Computed values

4H-SiC in P63mc, Al on Si's site next to O on C's site, 4H polytype, charge +1, on the Si site with 4 C at 1.88 to 1.89 Å and the C site with 4 Si at 1.88 to 1.90 Å
functional: r2SCAN
remark: such values missed their lab check
initial-state C 1s core-level binding-energy shift relative to the perfect crystal, averaged over 2 atoms 3.9 Å from the defect center: 0.61 eV
initial-state Si 2p core-level binding-energy shift relative to the perfect crystal, averaged over 3 atoms 3.9 Å from the defect center: 0.19 eV